First-principles data

AlInSc3N5 (Cm), (010) surface, 4.5 Å slab by DFT (PBEsol) → mean distance to the nearest neighbour 2.105 Å, distance between the film's outermost nuclei 2.384 Å, shortest distance between two atoms 2.005 Å
PdTe2 (Pa-3), (001) surface, 16.9 Å slab by DFT (PBE) → mean distance to the nearest neighbour 2.741 Å, distance between the film's outermost nuclei 15.28 Å, shortest distance between two atoms 2.727 Å